Computed values

Calculations on tetragonal ordered Sc$_{0.5}$In$_{0.5}$N (space group P4/mmm, no. 123) with rev-vdW-DF2 yield a ΔE relative to the Amm2 configuration of 19.30 meV atom⁻¹.